Calculated properties

ordered Cs$_{0.5}$Na$_{2.5}$As (space group #156) / M11 / onset of strong absorption (10 per μm): 4.657 eV / reflectance at 589 nm: 11.30 % / refractive index at 589 nm: 2.013 / extinction coefficient at 589 nm: 0.000 / refractive index at 193 nm: 2.565 / extinction coefficient at 193 nm: 1.177